Simulation summary

[r²SCAN] InAs (F-43m), perfect screw dislocation, Burgers vector 1/2⟨110⟩, line along ⟨110⟩, core structure: glide set, reconstructed with a double period, dipole array with cores 21 Å apart (remark: not checked against measurements): core energy (core radius b) = 0.329 eV/Å, line energy (core and elastic parts) = 0.604 eV/Å, prelogarithmic elastic factor = 0.249 eV/Å, excess volume per unit length = 2.2 Å³/Å